NpIr2Si2 (P4/nmm), +0.75% uniaxial strain along [001]; PBEsol (remark: not the ground state); DOS within ~0.2 eV of E_F 1.870 states/eV per atom; spin polarization around the Fermi energy 74.46 %; max. atomic spin moment m_s 3.307 μB; strain energy 0.623 meV per atom; applied uniaxial stress (σ > 0 for tension) 1.524 GPa
AsHgP (C2, no. 5), -2.4% strain applied along the [010] axis; PBEsol; DOS within ~0.2 eV of E_F 0.296 states/eV per atom; applied uniaxial stress (σ > 0 for tension) -2.841 GPa
lead tin cadmium selenide (PbSnCdSe₃) (I4mm, no. 107), with the lattice vectors of PbSnZnSe₃; PBEsol+SOC; DOS within ~0.2 eV of E_F 0.085 states/eV per atom
Ag-Ga compound Ag₇Ga₂ (P3̄m1, no. 164), +1% strain applied along the [0001] axis; r2SCAN-L; DOS within ~0.2 eV of E_F 0.281 states/eV per atom; strain energy 0.763 meV per atom; applied uniaxial stress (σ > 0 for tension) 0.884 GPa